{"formula": "InGaZnO4 (amorphous)", "case": "O atom (bonded to 2 In and 2 Zn; 3.58 Å from the defect) at interstitial H (charge +1; as a hydroxyl; nearest metals Ga at 2.3 Å, In at 2.7 Å, In at 2.8 Å, Ga at 2.8 Å and In at 3.0 Å)", "xc": "r2SCAN", "remark": "such values missed their lab check; a learned potential made the glass", "quadrupole coupling C_Q of ¹⁷O [MHz]": 1.85, "field-gradient asymmetry η": 0.67}